Formula, Symmetry, Case, Theory, Remark, Result
tantalum nitride, No. 187, "K solute, Δμi ≤ 0 and vacancy E_f ≥ 0 as the only bounds on the rich limits, no limits from other compounds", optB86b-vdW on r2SCAN geometries, the same calculation in r2SCAN missed its lab check; a structure wasn't relaxed in its final electronic state; this route is in doubt, "equilibrium activation energy Q for diffusion via Ta vacancies in the Ta-rich limit, measured from its lowest-energy site 6.40 eV; N-rich equilibrium activation enthalpy of diffusion via V_Ta, with its most stable site as the zero of energy 3.73 eV"
tantalum hemicarbide, No. 164, "La solute, Δμi ≤ 0 and vacancy E_f ≥ 0 as the only bounds on the rich limits, no limits from other compounds", PBEsol on r2SCAN geometries, the same calculation in r2SCAN missed its lab check, "equilibrium activation energy Q for diffusion via Ta vacancies in the Ta-rich limit, measured from its lowest-energy site 7.83 eV; C-rich equilibrium activation enthalpy of diffusion via V_Ta, with its most stable site as the zero of energy 6.83 eV"